Task: estimate the r²SCAN+rVV10 result for Zn<sub>2</sub>AlO<sub>2</sub>(AsO<sub>4</sub>) (Pmn2<sub>1</sub>, orthorhombic).
Answer: mean atomic volume 10.3 Å³/atom

Task: estimate the DFT (r2SCAN) result for Ga<sub>2</sub>V<sub>3</sub>S<sub>6</sub> (P-3m1, trigonal).
Answer: mean atomic volume 19.1 Å³/atom